First-principles data

Mn₇AuN₂ in No. 123 was studied in r²SCAN, where its CIELAB lightness equals 73, its CIELAB a* equals 1, its CIELAB b* equals 1 and its CIELAB chroma equals 1.
Within r²SCAN, NbVW₂ in No. 71 is found to have a magnitude of the V quadrupole coupling constant of 2.37 MHz, a position of the highest-frequency peak in the vanadium NQR spectrum of 0.493 MHz, a principal component of the electric field gradient at the tungsten site of 9.35 ×10²¹ V/m² and a ηQ(W) of 0.92.
Within r2SCAN+rVV10, C10H17NO3S in P-1 is found to have an average QTAIM atomic volume of C of 10.0 Å³, an average QTAIM atomic volume of H of 5.7 Å³, an average QTAIM atomic volume of O of 17.0 Å³, an average QTAIM atomic volume of N of 12.8 Å³ and an average QTAIM atomic volume of S of 5.0 Å³.
Within r2SCAN+rVV10, CsUZrTe₅ in No. 51 is found to have a number of 5p electrons per cesium atom in filled states of 6.0, a centre of gravity of the occupied Cs 5p states with respect to the Fermi energy of -8.63 eV, a number of 6d electrons per uranium atom in filled states of 2.5, a number of 5f electrons per uranium atom in filled states of 2.9, a centre of gravity of the occupied U 5f states with respect to the Fermi energy of -0.63 eV and a number of 4d electrons per zirconium atom in filled states of 3.0.
Within r²SCAN, Nb2Ir2InSb in I-42d is found to have a number of 4d electrons per niobium atom in filled states of 4.1, an occupied Nb 4d band centre relative to the VBM of -2.37 eV, a number of 5d electrons per iridium atom in filled states of 8.0, an occupied Ir 5d band centre relative to the VBM of -3.23 eV, a number of 5s electrons per indium atom in filled states of 1.1 and an occupied In 5s band centre relative to the VBM of -6.12 eV.
Within r2SCAN shifted to the HSE06 gap, Sr₂Zn(BO₃)₂ in No. 12 is found to have a n at 589 nm along the indicatrix axis 10° from the crystallographic c axis of 1.73, a real part of the refractive index for E ∥ b at 589 nm of 1.78 and a refractive index n at 17° from [100] (λ = 589 nm) of 1.79.
Within r²SCAN, W₄Cr₂Al₃C₃ in No. 15 is found to have a net spin moment of 0.36 μB/atom.
RbIrWO₆ in No. 74 was studied in HSE, where its largest sphere-integrated Ir moment magnitude equals 0.81 μB.
Cs₃K₂AuSb₂ in No. 166 was studied in r2SCAN+rVV10, where its principal component of the electric field gradient at the potassium site equals 1.11 ×10²¹ V/m², its ηQ(K) equals 0.00, its magnitude of the K quadrupole coupling constant equals 1.62 MHz, its position of the highest-frequency peak in the potassium NQR spectrum equals 0.808 MHz, its principal component of the electric field gradient at the antimony site equals 13.9 ×10²¹ V/m² and its ηQ(Sb) equals 0.00.
Within r²SCAN, ZrSiSb in No. 129 is found to have a free-carrier plasma energy without interband screening of 4.34 eV, a minimum unscreened plasma energy over polarizations of 2.55 eV, an energy of the lowest-lying plasmon of 17.55 eV, a solar-weighted absorptance of an optically thick sample of 50 %, a visible light transmission (VLT) through a 10 nm film of 21 % and a hyperbolic bandwidth of 0.00 eV.
Zr₃Mn₂Fe in No. 123 was studied in r²SCAN, where its Im ε_inter at ħω = 0.5 eV equals 63, its Im ε_inter at ħω = 0.75 eV equals 33, its Im ε_inter at ħω = 1 eV equals 21, its Im ε_inter at ħω = 1.25 eV equals 19, its Im ε_inter at ħω = 1.5 eV equals 17 and its Im ε_inter at ħω = 2 eV equals 13.
NiRh5S8 in F-43m was studied in r²SCAN, where its Im ε_inter at ħω = 0.5 eV equals 69, its Im ε_inter at ħω = 0.75 eV equals 20, its Im ε_inter at ħω = 1 eV equals 7.1, its Im ε_inter at ħω = 1.25 eV equals 6.6, its Im ε_inter at ħω = 1.5 eV equals 12 and its Im ε_inter at ħω = 2 eV equals 16.